{"formula": "orthorhombic ordered NiSi0.5Ge0.5", "sg": "Pmc21, no. 26", "case": "(010)-oriented surface, 11.3 Å thick", "xc": "GGA-PBEsol", "mean distance to the nearest neighbour [Å]": 2.281, "distance between the film's outermost nuclei [Å]": 9.921, "shortest distance between two atoms [Å]": 2.212}
{"formula": "rhombohedral ordered Mg0.5Zn0.5Se", "sg": "R3m, no. 160", "case": "(11-20)-oriented surface, 4.1 Å thick", "xc": "GGA-PBE", "mean distance to the nearest neighbour [Å]": 2.428, "distance between the film's outermost nuclei [Å]": 2.569, "shortest distance between two atoms [Å]": 2.396}